compound  space group  case  theory  remark  result  measured
monoclinic CoMn$_3$B$_4$  Pm, no. 6  -  r2SCAN, from the optical spectrum  -  plasma energy of the free electrons 2.95 eV  -
BaSi2-type BaGe$_2$  -  temperature: 600, bands: hse06, carriers: holes, doping: 19  perturbation theory (r2SCAN)  -  electronic permittivity, as AMSET was given it 12.0  -
monoclinic CoY$_2$Si$_2$  C2/m, no. 12  -  r²SCAN  -  density 5.15 g/cm³; energy above competing phases 19 meV/atom; cohesive energy 5.23 eV/atom; states at Fermi level 0.56 per eV per atom  -
rhombohedral GaCdAsS  R3m, no. 160  -  PBEsol, with HSE06's band energies  not converged  size of the Seebeck coefficient with 10¹⁸ holes per cm³, by that model 330 μV/K  -
GeSiO3  R-3  -  perturbation theory (r2SCAN)  -  electronic permittivity, as AMSET was given it 3.8  -
rhombohedral InCdAsS  R3m, no. 160  -  HSE06  -  computed least direct gap 0.89 eV  -
monoclinic Ca$_4$SiN$_4$  P2$_1$/c, no. 14  (11$\bar{2}$) slab  r²SCAN  -  surface energy 1.1 J/m²  -
monoclinic InSr$_2$Ge  P2$_1$/m, no. 11  (20$\bar{1}$) slab  r2SCAN+rVV10  -  work function 2.8 eV  -
hexagonal W$_3$Mg$_2$O$_8$  P6$_3$mc, no. 186  -  r2SCAN+U  -  lattice thermal conductivity along a at 300 K by the Boltzmann equation in r2SCAN+U 24.11 W/(m K); lattice thermal conductivity along b at 300 K by the Boltzmann equation in r2SCAN+U 24.11 W/(m K); lattice thermal conductivity along c at 300 K by the Boltzmann equation in r2SCAN+U 11.60 W/(m K); lattice thermal conductivity in its best direction at 300 K by the Boltzmann equation in r2SCAN+U 24.11 W/(m K); free path beyond which half of the heat is carried at 300 K by the Boltzmann equation in r2SCAN+U 99.7 nm; mean lattice thermal conductivity with one isotope of each element at 300 K by the Boltzmann equation in r2SCAN+U 20.30 W/(m K)  -
ZnSb2F8  P21/c  carriers: electrons  HSE06  -  electron mass in HSE06, in the lightest direction 0.845 mₑ; electron mass in HSE06, in the heaviest direction 1.40 mₑ; assured density-of-states mass of the electrons in HSE06 1.59 mₑ; complexity factor of the electrons in HSE06 1.9; assured complexity factor of the electrons in HSE06 1.9; least vertical distance from the electrons' band to the next, near its edge, in HSE06 0.09 eV  -
monoclinic Al$_4$Mo  Cm, no. 8  -  PBEsol  -  energy of formation -0.2 eV per atom  -
Sr2MgOsO6  I4/m  -  r²SCAN  -  width of the clear window above the lowest plasmon 1.53 eV; width of the hyperbolic range of photon energy 0.00 eV; chroma C* 13; lightness L* 50; redness a* 1; yellowness b* -13  -
BaZnPF  P4/nmm  -  r²SCAN  -  bulk modulus 60 GPa  -
orthorhombic TiSc$_2$O$_5$  Cmc2$_1$, no. 36  -  r²SCAN  -  volume 12 Å³ per atom  -
Al$_2$MgO$_4$ spinel  Fd$\bar{3}$m, no. 227  temperature: 300  HSE06  -  lattice thermal conductivity along c at 300 K by the Boltzmann equation in HSE06 36.16 W/(m K)  thermal conductivity 0.15 W/(cm K) (spinel, single crystal, 298 K)
pyrochlore Mn$_2$Tl$_2$O$_7$  -  (110) slab  r²SCAN  -  surface energy 1.2 J/m²  -
ScHf6N8  Fm-3m  -  r²SCAN  -  density 11.30 g/cm³; energy above competing phases 28 meV/atom; cohesive energy 7.29 eV/atom; states at Fermi level 0.12 per eV per atom  -
trigonal ZnPt$_3$Hf$_2$  P$\bar{3}$m1, no. 164  (11$\bar{2}$0) slab  r²SCAN  -  surface energy 1.6 J/m²  -
chalcopyrite AlAgSe$_2$  I$\bar{4}$2d, no. 122  temperature: 300, grain: 20, mass of: Se, mass: 127.6  Boltzmann equation in r2SCAN+rVV10, with Se's mass set to 127.6  -  share of the lattice thermal conductivity that is tunnelling between modes at 300 K by the Boltzmann equation in r2SCAN, with one element's mass changed 18.32 %; share of the heat-carrying phonons' scattering that is by four-phonon collisions at 300 K by the Boltzmann equation in r2SCAN, with one element's mass changed 36.1 %; free path beyond which half of the heat is carried at 300 K by the Boltzmann equation in r2SCAN, with one element's mass changed 4.3 nm; lattice thermal conductivity along a at 300 K by the Boltzmann equation in r2SCAN, with one element's mass changed 0.78 W/(m K); lattice thermal conductivity along b at 300 K by the Boltzmann equation in r2SCAN, with one element's mass changed 0.78 W/(m K); lattice thermal conductivity along c at 300 K by the Boltzmann equation in r2SCAN, with one element's mass changed 0.60 W/(m K)  -
rhombohedral Ir$_3$Te$_8$  -  -  Eliashberg theory (on r2SCAN's linear response, with PBEsol's spin-orbit correction)  -  Sommerfeld coefficient γ in r2SCAN, with any correction for spin-orbit coupling 12.87 mJ/(mol K²); superconducting temperature by anisotropic Eliashberg theory in r2SCAN, with any correction for spin-orbit coupling 2.4 K; electron-phonon coupling λ 0.59; superconducting temperature by isotropic Eliashberg theory 1.6 K; spread of the superconducting gap over the Fermi surface in r2SCAN, with any correction for spin-orbit coupling 126 %; London penetration depth without defects in r2SCAN, with any correction for spin-orbit coupling 107 nm  -
YCu4Si3  P4/mmm  -  r²SCAN  -  root-mean-square Fermi velocity 8.37 10⁵ m/s; plasma frequency along a 6.40 eV; plasma frequency along b 6.40 eV; plasma frequency along c 5.27 eV  -
Sc4Ti3O12  P-1  temperature: 300, grain: 20  PBEsol  -  lattice thermal conductivity in its best direction at 300 K by the Boltzmann equation in PBEsol 3.98 W/(m K); mean lattice thermal conductivity with one isotope of each element at 300 K by the Boltzmann equation in PBEsol 3.35 W/(m K); share of the heat-carrying phonons' scattering that is by four-phonon collisions at 300 K by the Boltzmann equation in PBEsol 13.9 %; free path beyond which half of the heat is carried at 300 K by the Boltzmann equation in PBEsol 16.1 nm; lattice thermal conductivity along a at 300 K by the Boltzmann equation in PBEsol 2.95 W/(m K); lattice thermal conductivity along b at 300 K by the Boltzmann equation in PBEsol 3.85 W/(m K)  -
triclinic Sn$_2$Ge$_2$O$_7$  P$\bar{1}$, no. 2  -  r2SCAN+rVV10  -  density 5.56 g/cm³; energy above competing phases 109 meV/atom; cohesive energy 4.92 eV/atom  -
orthorhombic CuSc$_3$  Pnma, no. 62  (011) slab  r²SCAN  -  surface energy 1.5 J/m²  -